formula; symmetry; functional; quadrupole coupling size (Cl) [MHz]; highest NQR line (Cl) [MHz]
Ag2(NO3)Cl; Pnma; r2SCAN meta-GGA; 5.99; 3.04